Calculations on the (110) surface of Ta5As4 (space group I4/m) (13.8 Å film) with PBE (remark: doubtful: it includes the strain energy of another functional's geometry) yield a surface energy γ of 1.00 J/m².
With LDA, we obtain for a sheet of NbS2Cl2 (space group C2/m) (2 layers) an E<sub>vac</sub> − E<sub>CBM</sub> of 4.30 eV.